Computed values

Formula & Symmetry & System & Theory & Remark & Result & experiment \\
\hline
antiperovskite potassium auride oxide & - & - & GGA-PBEsol & doubtful & hole mass (harmonic mean over directions) 1.977 m_e & - \\
cadmium sulfide & Cmc2$_{1}$ & - & GGA-PBEsol & - & hole mass (harmonic mean over directions) 0.317 m_e; shear modulus (Hill average) 17.09 GPa; Young's modulus (Hill average) 46.93 GPa; Poisson's ratio (Hill average) 0.373; longitudinal speed of sound in a polycrystal 4.180 km/s; transverse speed of sound in a polycrystal 1.880 km/s & CdS (P63mc): Young's modulus 45 GPa, Poisson's ratio 0.38, longitudinal speed of sound 4.5 km/s (single crystal, 300 K, piezoelectrically active mode), transverse speed of sound 1.8 km/s (300 K); CdS (hexagonal, P63mc): shear modulus 15 GPa (293 K, polycrystal average from single-crystal data); CdS (phase not stated): hole mass 0.8 m_e (weighted average) \\
magnesium oxide & Fm$\bar{3}$m & biaxially strained by -3.6% in the (111) plane, cell otherwise fixed & GGA-PBE & - & hole mass (harmonic mean over directions) 0.872 m_e; energy relative to the unstrained cell 34.13 meV/atom; mean in-plane stress, positive in tension -16.76 GPa & - \\
anatase TiO2 & I41/amd & at 7.5 GPa & DFT-LDA & - & hole mass (harmonic mean over directions) 1.318 m_e & TiO2 (anatase, I41/amd) at ambient pressure: hole mass 0.8 m_e (298 K) \\
lanthanum yttrium oxide & P3m1 & external pressure of 6 GPa & DFT-LDA & doubtful & hole mass (harmonic mean over directions) 1.111 m_e & - \\
gold(I) sulfide & Pn$\bar{3}$m & - & r²SCAN & - & hole mass (harmonic mean over directions) 0.487 m_e & - \\
wurtzite AlN & P63mc & +2% biaxial strain in the (0001) plane & GGA-PBE & - & hole mass (harmonic mean over directions) 0.637 m_e; energy relative to the unstrained cell 11.19 meV/atom; mean in-plane stress, positive in tension 8.258 GPa & - \\
YAlN2 & P3m1 & +3% biaxial strain in the (0001) plane, other dimensions held & r²SCAN & doubtful & hole mass (harmonic mean over directions) 2.884 m_e & - \\
AlGaP$_{2}$ & P$\bar{4}$m2 & - & GGA-PBEsol & - & hole mass (harmonic mean over directions) 0.287 m_e; shear modulus (Hill average) 49.17 GPa; Young's modulus (Hill average) 123.8 GPa; elastic constant C11 160.7 GPa; elastic constant C12 33.46 GPa & - \\
InGaAl2N4 & P-42m & - & DFT-LDA & - & hole mass (harmonic mean over directions) 0.503 m_e & - \\
LaPS4 & I-4 & - & GGA-PBEsol & - & hole mass (harmonic mean over directions) 0.836 m_e & - \\
Rb$_{4}$Br$_{3}$F & Pm$\bar{3}$m & - & GGA-PBE & doubtful & hole mass (harmonic mean over directions) 7.152 m_e & - \\
ScInN2 & R-3m & - & GGA-PBE & - & hole mass (harmonic mean over directions) 0.415 m_e & - \\
rock salt calcium selenide & Fm$\bar{3}$m & external pressure of 6 GPa & r²SCAN & - & hole mass (harmonic mean over directions) 0.399 m_e & - \\
Mg$_{2}$TeSe & Cm & - & DFT-LDA & - & hole mass (harmonic mean over directions) 0.520 m_e; energy of mixing from MgTe and MgSe in the P63mc structure 18.69 meV/atom & - \\
TiSi$_{2}$C$_{3}$ & I$\bar{4}$m2 & - & GGA-PBEsol & - & hole mass (harmonic mean over directions) 0.708 m_e & - \\